PBEsol gives monoclinic ordered Mg₀.₅Hg₀.₅Te in C2/m (remark: without LO-TO splitting) a highest optical phonon frequency at Γ of 221 1/cm.
PBE0 predicts that stannite-type Cu₂HgGeS₄ has a calculated energy gap of 1.7 eV. In the lab, Cu2HgGeS4 (high-temperature orthorhombic, Pmn21) shows a band gap of 1.6 eV.
PBEsol gives rhombohedral Al₇N₃Sb₄ in R3 a frequency of the lowest Γ-point optical mode (negative values denote imaginary frequencies) of 65.91 1/cm.
optB88-vdW gives monoclinic ordered Cd₀.₆Zn₀.₄S₀.₂Te₀.₈ in Cm an atomic volume of 32 Å³ per atom.
PBEsol predicts that monoclinic K₂SnBr₄ in C2/m has a formation energy from the elements of -1.4 eV/atom.
PBEsol gives tetragonal ordered BeCd₀.₅Zn₀.₅Te₂ in I4̄ an atomic volume of 26 Å³ per atom.
optPBE-vdW gives orthorhombic ordered W₀.₅Mo₀.₅Ru in Pmmm an atomic volume of 15 Å³ per atom.
Hartree-Fock predicts that orthorhombic GaO in Immm (at 8 GPa) has a calculated minimum vertical band gap of 11.04 eV.
mBEEF gives tetragonal Ba₄Bi₂O in I4mm an atomic volume of 38 Å³ per atom.
PET-OMat-S (machine-learned potential) gives cubic RuAu₃ in Pm3̄m a polycrystalline longitudinal elastic wave velocity v_l of 3.207 km s⁻¹, a S-wave velocity of the polycrystalline material of 1.182 km s⁻¹ and a Debye temperature from elastic constants of 155.4 K.
HSE06 gives Sc4AsS3 in I4/mmm a calculated energy gap of 0.0 eV.
PBEsol predicts that trigonal Sc₃Te₂Se in P3̄m1 (-1.5% uniaxial strain along [0001]) (remark: without LO-TO splitting) has a highest optical phonon frequency at Γ of 247 1/cm.
LDA gives half-Heusler HfIrBi an atomic volume of 21 Å³ per atom.
HSE03 predicts that tetragonal Sc₂CuAuC in P4/mmm (at 4 GPa) has a frequency of the lowest Γ-point optical mode (negative values denote imaginary frequencies) of 69.88 1/cm.
HSE06 gives tetragonal Pd₇Zn in I4/mmm (remark: without LO-TO splitting) a highest optical phonon frequency at Γ of 227 1/cm.
HSE06 predicts that tetragonal ordered Mg₀.₅Cd₀.₅SiP₂ in I4̄ has a calculated energy gap of 2.1 eV.
PBEsol gives rhombohedral Hf₂FeZn₃ in R3̄m a net magnetic moment μ of 0.0 μB per atom.
LDA predicts that Lu2CCl2 in R-3m (at 4.5 GPa) has an atomic volume of 18 Å³ per atom.
r2SCAN gives Hg3Zn3SeS3Te2 in Cm an atomic volume of 26 Å³ per atom.
GFN1-xTB (tight binding) predicts that ZrSSe in P3m1 (at 3 GPa) (remark: doubtful: it relaxed to a cell whose proportions differ from the given one's by over 8%) has a calculated minimum vertical band gap of 0.160 eV.
r2SCAN+rVV10 gives hexagonal ZnNi₂In in P6₃/mmc an atomic volume of 14 Å³ per atom.
r2SCAN+D3(BJ) gives Sc2CF2 in R-3m (+0.75% biaxial strain in the (0001) plane) an energy relative to the unstrained structure of 1.429 meV per atom and an average in-plane normal stress (+ tensile, − compressive) of 2.333 GPa.
r2SCAN predicts that trigonal TiWSSe₃ in P3m1 (remark: doubtful: it includes the strain energy of another functional's geometry) has a formation energy from the elements of -0.9 eV/atom.
HSE06 predicts that cubic Lu₆Al₂O in Fm3̄m (remark: without LO-TO splitting) has a highest optical phonon frequency at Γ of 335 1/cm.